With HSE06, we obtain for the Gd 3d5/2 core level of anti-ThCr2Si2-type BiGd2O2 a Fermi-referenced EB of 1182.59 eV.
With HSE06, we obtain for the As 3d5/2 core level of ordered InSb0.5As0.5 (P-4m2) a Fermi-referenced EB of 40.05 eV.